InGa3S4 (space group P3m1), -1% biaxial strain in the (0001) plane by r2SCAN+rVV10 -> m$_{e}$* 0.59 m0
trigonal hafnium tin sulfide HfSnS$_{4}$ (space group P-3m1, no. 164), under uniaxial strain of -1.6% in the [11-20] direction by r²SCAN (remark: doubtful) -> m$_{e}$* 0.46 m0
rhombohedral intermetallic AgCu$_{5}$Al$_{2}$ (space group R-3m, no. 166) by r²SCAN -> enthalpy of formation -0.12 eV/atom
tetragonal magnesium cobalt copper carbide Mg$_{2}$Co$_{3}$Cu$_{3}$C$_{2}$ (space group P-4m2, no. 115) by MACE-MPA-0 (machine-learned potential) -> enthalpy of formation 0.10 eV/atom